We ran rev-vdW-DF2 on the band of the bend of CH bonded to two C and Hf (mixed with the C-C stretch of CH bonded to two C and Hf; the 3rd highest in wavenumber of 6 such; 2 modes per cell) at the reacting site after the step O-H* + (O)2Hf(C5H5)(NMe2)* → (O)3Hf(C5H5)* + HNMe2 (earlier: HfCp(NMe2)3 binds at O-H and loses NMe2 as HNMe2, then the grafted group loses NMe2 as HNMe2 to another O-H) on a-SiO2 with 4.1 surface OH sites per nm² (1.5 nm² cell) (remark: such values missed their lab check in r2SCAN+rVV10; one small patch, and a learned potential made the glass; the product may have lower forms) and found that its intensity-weighted ⟨ν̃_harm⟩ is 1054 cm-1.